clean Ru(0001), reaction Ru(EtCp)2 → C14H17Ru* + H* (by C-H scission; Ru(EtCp)2 = bis(ethylcyclopentadienyl)ruthenium) at a full inhibitor layer of thiophene (bound by thiophene → C4H4S*; 2.5 per nm²), less one molecule per cell,, simulation cell cross-section 1.57 nm²; rev-vdW-DF2//r²SCAN+rVV10 (remark: not checked against measurements; an unconfirmed saddle); apparent barrier (transition state vs. separated reactants) -0.14 eV; surface reaction barrier starting from the adsorbed state 0.88 eV; inhibitor-induced shift in transition-state energy (inhibited minus uninhibited surface, each at its best site) 1.70 eV
InGaZnO4 (amorphous, low density, 5.53 g/cm³), O vacancy (charge +1; the missing O was bonded to 3 In and 1 Ga; nearest metals Ga at 2.2 Å, In at 2.3 Å, In at 2.4 Å, In at 2.8 Å and In at 3.0 Å); HSE06 on r²SCAN geometries (remark: not checked against measurements; a learned potential made the glass; this form is never the stable one in HSE06); standard deviation σ of the entire In, Ga and H hyperfine pattern in ESR 565.0 mT; standard deviation of the full EPR spectrum due to In, Ga and H hyperfine splittings excluding the largest-contributing nucleus 9.6 mT; spin participation ratio (as a fraction of a cell of about 170 atoms) 0.027
gas-phase reaction HfCl4(py) → HfCl4 + pyridine, py: pyridine; ωB97M-V//PBE0-D3(BJ) (remark: not checked against measurements); bond dissociation enthalpy, ΔH_298 97.2 kJ/mol; free energy change ΔG for the reaction at 298 K, 1 bar 52 kJ/mol; free energy change ΔG for the reaction at 500 K, 1 bar 19 kJ/mol; free energy change ΔG for the reaction at 700 K, 1 bar -13 kJ/mol
unsupported (001) nanosheet comprising 8 cationic layers of t-Hf0.5Zr0.5O2 (P42/nmc), indexing cell: 3.6 × 3.6 × 5.2 Å, cation order: alternating Hf/Zr planes, adsorbates: none; one-shot HSE06 on r²SCAN+rVV10 orbitals and geometries (remark: not checked against measurements; the k-mesh can miss a band edge); electron affinity from the bulk CBM, averaged over both surfaces 2.93 eV